Computed values

[scalar-relativistic r²SCAN] neutral K atom interacting with a neutral La atom in vacuum, lowest electronic state obtained, classical binary collision, repulsive part of the potential only, potassium on lanthanum at rest, incident energy in the lab frame (remark: not checked against measurements): nuclear stopping cross-section ε_n at an incident energy of 128 eV = 217 eV Å², nuclear stopping cross-section ε_n at an incident energy of 384 eV = 383 eV Å², nuclear stopping cross-section ε_n at an incident energy of 1281 eV = 635 eV Å², nuclear stopping cross-section ε_n at an incident energy of 3844 eV = 952 eV Å²
[LC-ωPBE-D3(BJ)/SMD//B3LYP-D4] aqueous Si–Si hydrolysis of the silicon model cluster SiH(OH)2–SiH3, direct pathway with no adduct intermediate, in pure water, 3 extra water molecules treated explicitly (remark: this method missed its lab check): Gibbs free energy barrier at 25 °C (largest rise from the reactants or any preceding minimum) = 110.1 kJ mol⁻¹, log₁₀(k_TST/s⁻¹) per bond (pure H₂O, 25 °C) = -6.5
[HSE06-D3(BJ)//r²SCAN+rVV10] InF3(01-12), reaction In(CO)* + 3 F* → In vacancy + InF3(CO)(g) at a top In atom (originally bonded to 6 F), surface unit cell of 1.17 nm² (remark: not checked against measurements): E_des of the etch product = 4.61 eV
[r²SCAN with half a core hole] InGaZnO4 (amorphous), O atom (of a hydroxyl; neighbours Ga at 1.90 Å (which has 4 O), In at 2.29 Å (5 O); H at 0.985 Å; 0.98 Å from the defect) at interstitial H (charge +1; as a hydroxyl; nearest metals Ga at 2.4 Å, Zn at 2.5 Å, In at 2.7 Å, Ga at 2.8 Å and In at 3.1 Å), 1 eV smearing, energy calibration from the experimental ZnO peak position (remark: such values missed their lab check; a learned potential made the glass): O K-edge XANES onset energy at σ = 0.25 Mb = 533.35 eV, centroid energy of the O K-edge absorption spectrum between 528 and 548 eV = 540.03 eV, energy of the 1st of 2 peaks in the oxygen K-edge X-ray absorption spectrum = 536.7 eV, absorption peak position E_peak at the O K edge (peak 2 of 2) = 539.5 eV
[ωB97M-V with measured sublimation enthalpies and rev-vdW-DF2's formation energy of the solid] reaction 7 Al(C2H5)3(g) + TiF4(g) → Al3Ti(s) + 4 Al(C2H5)2F(g) + 13 C2H4(g) + 13/2 H2(g) (remark: this method missed its lab check): reaction enthalpy ΔH at T = 298 K = 8.47 eV
[ωB97M-V//ωB97X-D3(BJ)] the gas-phase dissociation Al(tBu)Cl2⁻ → AlCl2 + tBu⁻ (remark: not checked against measurements): fragmentation energy at 0 K = 4.08 eV
[harmonic transition-state theory on rev-vdW-DF2] reaction CCC* → C2* + C* on Si-terminated TiSi(210) (axes b < c < a) (remark: this method missed its lab check on barriers; the surface itself rearranges): log10 k_f(200 °C) in s⁻¹ = -8.1, log10 k_f(300 °C) in s⁻¹ = -4.4, log10 k_f(400 °C) in s⁻¹ = -1.8, 300 °C reverse rate constant per site at unit coverages, log10(k/s⁻¹) = 2.2
[HSE06 on r²SCAN geometries] Si (space group #227), indium on the silicon site at the undissociated 60° dislocation, Burgers vector 1/2⟨110⟩, line along ⟨110⟩, glide plane (111), core structure: glide set, with a 5/7 ring and its core atoms paired along the line, one defect per 15.4 Å of line (remark: the same calculation in r2SCAN missed its lab check): defect–dislocation binding energy for q = -1, positive for attraction = 1.24 eV
[transition-state theory on optB88-vdW//r²SCAN+rVV10] amorphous HfO2 with 6.7 OH per nm², reaction O-H* + HfCl4 → O-HfCl3* + HCl at a full inhibitor layer of acetic acid (bound by AcOH + OH* → C2H3O2* + H2O; 6.7 per nm²), less one molecule per cell,, 1.19 nm² cell, gas at 10 Pa (remark: not checked against measurements; from a constrained structure, not a true saddle; one patch of a glass that a learned potential made; with estimated vibrations): E_a(from adsorbed state, 250 °C) in the Arrhenius rate law = 1.69 eV, log10 of the rate constant from the adsorbed state in s⁻¹ at 250 °C = -3.1, log10 of the reaction probability at 250 °C = -5.5
[r²SCAN] a Si dangling bond (backed by two Si and one O) near the interface of Hf0.5Zr0.5O2/SiO2 on Si(001), 0.6 Å into the Si from interface 1, the upper (001) face of Si against SiO2 (remark: one site in one model; shallow levels aren't counted): most stable defect charge state with the Fermi energy at the top of the silicon valence band = 1 e, stable charge state with the Fermi level at the conduction band minimum of Si = 0.00 e
[r²SCAN + Landauer transport] Ru substituting for Al at the asymmetric 52.2° grain boundary (3 -4 0)/(2 -11 10) (Σ75) in CsCl-type RuAl, lowest arrangement found, 5.99 antisite atoms per nm² (remark: this method missed its lab check on pure metals' clean boundaries; includes any change in the boundary's own structure; without spin, though a magnetic state lies lower): ΔRA relative to the clean boundary = 0.37 fΩ m²
[RPBE//r²SCAN+rVV10] fluorinated (10-10) facet of wurtzite-phase ZnO carrying 11.9 F per square nanometre, ligand transfer F* + In(CH3)3 → CH3* + InF(CH3)2, which hands CH3 to a top Zn atom (originally bonded to 4 F and 1 O), surface unit cell of 1.34 nm² (remark: r2SCAN+rVV10 missed its lab check on barriers; a higher saddle may lie on the way; the barrier may be largely the molecule's release from another site; the surface is metastable, as it has a lower form): activation barrier relative to the adsorbed state = 0.43 eV, transition state energy with respect to the separated reactants = 0.71 eV, reverse activation energy from the adsorbed products = 0.93 eV, overall activation energy with desorption included, taken as the largest climb from any state to a later one = 0.71 eV
[TASK on r²SCAN geometries] Ge (Fd-3m) with In on 0.781% of the Ge sites (3.4×10²⁰ cm⁻³), periodic array of neutral dopants, at the undoped r2SCAN lattice, no spin-orbit coupling, conduction band edge taken at L (remark: the same calculation in HSE06 missed its lab check): doping-induced increase in optical bandgap = 0.384 eV, optical m* for p-type carriers = 0.256 m₀, bare free-carrier plasmon energy = 1.36 eV
[LAK] interstitial B in a stack of orthorhombic Hf0.5Zr0.5O2 between TiN(111) electrodes with 5.6 more O per nm², interface 1, 1.6 Å from the electrode's surface plane, 6.3×10¹³ /cm² (remark: one site in one model; the defect moves or rebonds away from this site; another form of the defect shifts it differently; the oxide holds a little charge at the Fermi level; only its sign was checked against measurements): ΔSBH for electrons (positive = increase in effective work function) = 0.13 eV
[B2GP-PLYP-D3(BJ)//ωB97X-D3(BJ)] gas-phase bond fission of GeI4 yielding GeI3 + I (remark: not checked against measurements): 0 K bond dissociation energy = 2.33 eV
[CCSD(T)//ωB97X-D3(BJ)] electron-induced loss of a singly charged oxygen cation from gas-phase CrO2Cl2 leaving neutral CrOCl2 and 2 free electrons (remark: not checked against measurements; some of this molecule's thresholds have a large triples correction): 0 K thermochemical limit for the reaction = 17.97 eV